Formula; Space group; Method; Remark; Formation energy [eV per atom]
Hf2CuPd; Fm-3m; r2SCAN meta-GGA; -; -0.33
Mg2YAs2; P-3m1; PET-OMat-S (machine-learned potential); -; -0.85
NaSbTe2; R-3m; PBEsol+D3(BJ); doubtful: it includes the strain energy of another functional's geometry; -0.40
ordered LaAlSe1.5S0.5; Cm; PET-OMat-S+D3(BJ) (machine-learned potential); -; -1.44
ordered In0.2Al0.8P0.6As0.4; Imm2; DFT (PBEsol); -; -0.44
LiNa2AgI4; I-42m; MS-B86bl; doubtful: it includes the strain energy of another functional's geometry; -1.02
AgCuAlTe3; P1; MS-PBEl; doubtful: it includes the strain energy of another functional's geometry; -0.24
CaZrSn2O7; C2; DFT-LDA; doubtful: it includes the strain energy of another functional's geometry; -2.63
ordered YTe0.5S0.5; R-3m; DFT (PBEsol); -; -1.79
YCO3F; P-62m; r2SCAN meta-GGA; -; -2.90
Al5N2P3; R3m; r2SCAN meta-GGA; -; -0.75
ScTi7; P-6m2; r2SCAN-L; doubtful: it includes the strain energy of another functional's geometry; 0.03
Mg3Rh2Ir; Cmmm; r2SCAN+rVV10; -; -0.38
Ti2Si; P-62m; r2SCAN meta-GGA; -; -0.72
CdNi2AuN; P4/mmm; PET-OMat-S (machine-learned potential); -; 0.17
YRhAuCu; Pmmm; DFT (PBEsol); -; -0.53